Simulation summary

Calculations on As<sub>Si</sub>–Cl<sub>i</sub> in diamond cubic elemental silicon (charge 0, atom: As with 6 Si at 2.37 to 2.94 Å and 1 Cl at 2.70 Å, part of the defect) with HSE06 ΔSCF on r2SCAN geometries (remark: such values missed their lab check; one k-point can split like atoms by about 0.3 eV) yield a core-level As 3d binding-energy shift (relative to As on Si's site at charge +1) of -1.48 eV. With optB88-vdW//rev-vdW-DF2, we obtain for the reaction Co(EtCp)* → Co(cyclo[C(CHCH3)CHCHCHCH])* + H* on Co(0001) (remark: this method puts whole depositions too far uphill) a reaction energy (each species adsorbed separately) of 0.35 eV. With HSE06 (partly with r2SCAN force constants) + T-matrix and Boltzmann transport, we obtain for the point defect Hf<sub>Ge</sub> in diamond-cubic germanium in Fd-3m (charge state 0, optimized geometry with off-center Hf, similar to an interstitial-vacancy complex) (remark: the same calculation in r2SCAN missed its lab check; rough, as it's largely extrapolated to long waves; rough, as its electronic state depends on the k-points) a lattice thermal conductivity at 300 K (1e21 defects/cm³) of 5.14 W/(m K). With r2SCAN-D4//ωB97X-D3(BJ), we obtain for the electron-induced heterolytic cleavage RuHF<sub>3</sub> → RuHF<sub>2</sub>⁺ + F⁻ in the gas phase (remark: not checked against measurements; a ground state's spin is unsure) a thermochemical threshold energy at 0 K of 10.35 eV. Calculations on the Sn–Ta pair (neutral atoms, isolated) (putative electronic ground state) with scalar-relativistic r2SCAN yield a highest occupied orbital energy (0.9 Å apart) of -4.49 eV, a highest occupied orbital energy (1 Å apart) of -4.77 eV, a highest occupied orbital energy (1.1 Å apart) of -4.69 eV, a highest occupied orbital energy (1.2 Å apart) of -5.28 eV, a highest occupied orbital energy (1.3 Å apart) of -5.21 eV and a highest occupied orbital energy (1.4 Å apart) of -5.02 eV. Calculations on Th at the coincidence interface of Ir(111) with N-terminated WC-type TaN(0001) (one solute atom per 1.02 nm², matched at 16:13 surface cells, rotated by 13.9°, TaN strained by 2.7% and 2.7%) with DFT-PBEsol (remark: not checked against measurements; an idealized interface, with no sites tried inside the TaN) yield a segregation energy from a substitutional site in bulk Ir (negative if bound) (most stable site) of -5.08 eV. With r2SCAN+rVV10, we obtain for an isolated slab with 8 metal-atom layers built from bulk ferroelectric Pca21 ZrO<sub>2</sub> in the (011) orientation (polar c axis, 1×2 supercell, 3 OH⁻ adsorbed on the positive surface and as many H⁺ on the negative surface per 76 Å² cell) (remark: not checked against measurements; it may have no barrier to the lower form; only metastable) a mean bond length of OH bound to 2 cations (at the polarization's negative face) of 2.24 Å and a mean Bader charge of OH bound to 2 cations (at the polarization's negative face) of -0.71 e. Calculations on N_O in amorphous In-Ga-Zn-O (In:Ga:Zn = 1:4:1) (O site originally coordinated by three Ga (1.85, 1.90, 2.13 Å) and one Zn (2.20 Å), E<sub>F</sub> at the CBM, referenced to ½N<sub>2</sub> and ½O<sub>2</sub>) with DFT-HSE06 (remark: a learned potential made the glass; not checked against measurements, and a related check on crystals missed; a single hole may be bound too weakly; one site in one model) yield a formation energy (charge 0) of 4.72 eV. Calculations on randomly placed interstitial C atoms in Ir in Fm-3m (12.0 per 100 lattice sites) with r2SCAN on PBEsol geometries yield a density of states at the Fermi level of 0.99 states/(eV atom). Calculations on an O atom (bonded to 1 In, 1 Ga and 1 Zn; 2.72 Å from the defect) at interstitial H (charge -1; as a hydroxyl; nearest metals Zn at 2.3 Å, In at 2.5 Å, In at 2.6 Å, In at 2.7 Å and In at 2.9 Å) in a-InGaZnO<sub>4</sub> (cooling rate 270 K/ps) with DFT-r2SCAN (remark: not checked against measurements; a learned potential made the glass; metals trap two of the electrons, and in HSE06 such forms are almost never as stable as charge +1; without the cell's charged background, about 0.2 eV higher per unit of positive charge; with the core hole its sign may differ) yield an initial-state O 1s binding-energy shift (relative to its element's mean in the defect-free film) of -0.14 eV and an initial-state O 1s binding-energy shift (relative to the same atom without the defect) of -0.06 eV. Calculations on the reaction MoO2Cl2 → MoO2Cl2* (in which the surface's O-Si bond parts) at a full inhibitor layer of aniline (bound by aniline → C6H6N* + H*; 1.4 per nm²) on dried amorphous SiO2, with strained, exposed Si and 1.4 free OH per nm² (1.45 nm² cell) with r2SCAN+rVV10 (remark: one patch of a glass that a learned potential made; the slab has a lower form) yield a Bader charge of the reacting Si atom at the transition state of 3.32 e and a Bader charge of the reacting Mo atom at the transition state of 2.56 e. Calculations on the TiN/o-Hf<sub>0.5</sub>Zr<sub>0.5</sub>O<sub>2</sub>/TiN stack in short circuit ((001)-oriented Pca2_1 film, Ti-terminated (111) electrodes) (8 cation planes thick, ordered alloy, rock-salt TiN strained to fit the film, abrupt single-domain model, polarization counted from cubic fluorite, with 1/2 O added for each outermost cation at its top interface, polarized away from the top interface, at the interface that the polarization points away from) with r2SCAN+rVV10 (remark: not checked against measurements; the film became distorted at an interface) yield an areal density of contacts from the film's O to the electrode's Ti of 34.1 per nm², a shortest length of contacts from the film's O to the electrode's Ti of 2.08 Å, a mean length of contacts from the film's O to the electrode's Ti of 2.18 Å, an areal density of contacts from the film's Hf to the electrode's Ti of 12.6 per nm², a shortest length of contacts from the film's Hf to the electrode's Ti of 3.02 Å and a mean length of contacts from the film's Hf to the electrode's Ti of 3.46 Å. With RPBE//rev-vdW-DF2, we obtain for O atom adsorbed on Ru(0001) at a CO precoverage of 7.9 nm⁻² (A = 1.02 nm²) (remark: the same calculation in rev-vdW-DF2 missed its lab check on clean surfaces) a formation energy (against H2O(g) and H2(g)) of 0.68 eV and a change in adsorption energy from the clean surface (positive if weaker) of 0.86 eV. Calculations on gaseous SiPhCl2⁺ (cation of: dichloro(phenyl)silicon) with ωB97M-V//ωB97X-D3(BJ) yield a ground-state spin multiplicity of 1. With DFT-r2SCAN, we obtain for a Ga atom (bonded to 5 O; 3.91 Å from the defect) at an O vacancy holding one H (charge +1; as H on metal; the missing O was bonded to 3 In and 1 Zn; nearest metals In at 1.9 Å, In at 2.5 Å, In at 2.5 Å, Zn at 2.6 Å and In at 3.3 Å) in amorphous InGaZnO_x (In/Ga/Zn molar ratio 5/1/3) (remark: such values missed their lab check; a learned potential made the glass; includes a lasting rearrangement of the glass) a quadrupole coupling C_Q of ⁷¹Ga of -15.4 MHz and a field-gradient asymmetry η of 0.51. Calculations on the aqueous cleavage of the Si-O bond of Si(CH3)3-OSiH3 (a cluster model of a low-k organosilicate) by HF2⁻ with NH4⁺ (3 further explicit waters, etchant at 1 mol/L, its parts already together, direct path with no adduct) with ωB97M-V/SMD//B3LYP-D4 (remark: this method missed its lab check) yield a gas-phase electronic part of the Gibbs energy barrier at 25 °C of 62.9 kJ/mol, a continuum solvation part of the Gibbs energy barrier at 25 °C of -38.1 kJ/mol, a zero-point part of the Gibbs energy barrier at 25 °C of 1.1 kJ/mol, a thermal enthalpy part of the Gibbs energy barrier at 25 °C of 4.2 kJ/mol and an entropic (-TΔS) part of the Gibbs energy barrier at 25 °C of 43.4 kJ/mol. Calculations on one N2 molecule in amorphous carbon hydrogenated to 36 at.% H (model composition C<sub>96</sub>H<sub>54</sub>) (min.-energy site, 1 cell, d(center–nearest atom) = 2.67 Å in pristine glass, min. contact d(N···H) = 2.53 Å) with rev-vdW-DF2 on r2SCAN+rVV10 geometries (remark: not checked against measurements; the glass is a bond-switching model; for the intact gas, which may also react with the glass) yield a solution energy (from the free gas, negative if bound) of -0.29 eV. Calculations on the reaction [C4H9S]* + HfCl4 → Cl* + [C4H9S]HfCl3 at a full inhibitor layer of butanethiol (bound by BuSH + OH* → C4H9S* + H2O; 5.7 per nm²), less one molecule per cell, on wurtzite CoO(0001) with 5.7 bridging OH per nm² (a model of native cobalt oxide) (supercell area of 1.40 nm²) with optB88-vdW//r2SCAN+rVV10 (remark: not checked against measurements; this method nearly closes the oxide's gap) yield a reaction energy (from the separated reactants to the separated products) of 1.41 eV. With ωB97M-V//ωB97X-D3(BJ), we obtain for gaseous SiF2(SH) (name: difluoro(sulfanyl)silicon) (remark: not checked against measurements) a vertical ionization energy of 9.09 eV, an adiabatic ionization energy of 7.80 eV, a vertical electron affinity of 1.58 eV, an adiabatic electron affinity of 2.44 eV and an anion vertical detachment energy of 3.05 eV. Calculations on a lone ruthenium adatom on monolayer WS<sub>2</sub> with r2SCAN+rVV10 (remark: this method missed its lab check on barriers) yield a hopping diffusion barrier in the easiest direction of 0.986 eV. With DFT-HSE06, we obtain for LaIr<sub>2</sub>Si<sub>2</sub> in I4/mmm (r²SCAN geometry) a mean Fermi velocity of 8.01 ×10⁵ m/s. With scalar-relativistic CCSD(T), we obtain for the F–Sb pair (neutral atoms, isolated) (lowest electronic state found, head-on collision, vs. center-of-mass energy) (remark: not checked against measurements) a distance of closest approach (at 1000 eV) of 0.4859 Å and a distance of closest approach (at 3000 eV) of 0.3173 Å. With r2SCAN+rVV10//rev-vdW-DF2, we obtain for a layer of adsorbed CH<sub>3</sub>O on Mo/Si-terminated tetragonal MoSi<sub>2</sub>(110) (A = 1.25 nm²) (remark: not checked against measurements; the surface itself rearranges; may be far too high, as forms that rebuild the surface were set aside) a mean formation energy per adsorbate (12.0 per nm², against CH4(g), H2O(g) and H2(g)) of 1.00 eV. With DD-RSH-CAM, we obtain for the point defect W<sub>i</sub> in hafnon (hafnium(IV) silicate) (remark: a lower state may be missing; this method missed its lab check) a highest stable charge of 6 e and a lowest stable charge of -4 e.